Simulation summary

Crystal	System	Functional	Remark	Standard deviation of the whole ESR pattern from In, Ga and H hyperfine splittings (mean over 7 sites) [mT]	Standard deviation of the whole ESR pattern from In, Ga and H hyperfine splittings (lowest of 7 sites) [mT]	Standard deviation of the whole ESR pattern from In, Ga and H hyperfine splittings (highest of 7 sites) [mT]	Scatter (1σ) of the standard deviation of the whole ESR pattern from In, Ga and H hyperfine splittings (over 7 sites) [mT]
a-InGaZnO4 at a low density of 4.75 g/cm³	interstitial H (charge 0; with a neutral H atom or a hole on O)	LAK on r2SCAN geometries	not checked against measurements; a learned potential made the glass; such forms are almost never the stable ones; some sites aren't minima in HSE06; most sites ionize in HSE06	31.1	14.3	93.4	28.4